First-principles data

Within DFT (LDA), NbOI₂-type monolayer NbOI₂ (under -4% biaxial strain, relaxed from a polar initial structure) (remark: not checked against measurements; it has no polar well) is found to have a lattice constant along the metal-oxygen chain axis of 3.680 Å, a lattice constant along the halogen-bridged axis of 7.106 Å, a thickness between the outermost atomic planes of 4.59 Å, a metal dimerization (long minus short metal-metal distance across the halogen bridges) of 1.129 Å, a 2D stress along the metal-oxygen chain axis (positive if tensile) of -9.80 N/m and a 2D stress along the halogen-bridged axis (positive if tensile) of -3.22 N/m.

Within DFT (LDA), NbOI₂-structured monolayer NbOCl₂ (at +2% strain along the halogen-bridged axis with the other axis held, relaxed from a polar start) (remark: not checked against measurements) is found to have a lattice constant along the metal-oxygen chain axis of 3.821 Å, a lattice constant along the halogen-bridged axis of 6.722 Å, a thickness between the outermost atomic planes of 3.83 Å, a metal dimerization (long minus short metal-metal distance across the halogen bridges) of 0.836 Å, an in-plane polarization P_2D of 75 pC/m and an effective charge per metal atom averaged over the polar displacement of 10.7 e.

Within DFT (LDA), an NbOI2-type monolayer of NbOBr2 (at -2% strain along the metal-oxygen chain axis with the other axis held, relaxed from a polar start) (remark: not checked against measurements; it has no polar well) is found to have a lattice constant along the metal-oxygen chain axis of 3.738 Å, a lattice constant along the halogen-bridged axis of 6.903 Å, a thickness between the outermost atomic planes of 4.15 Å, a metal dimerization (long minus short metal-metal distance across the halogen bridges) of 0.958 Å, a 2D stress along the metal-oxygen chain axis (positive if tensile) of -4.53 N/m and a 2D stress along the halogen-bridged axis (positive if tensile) of 0.05 N/m.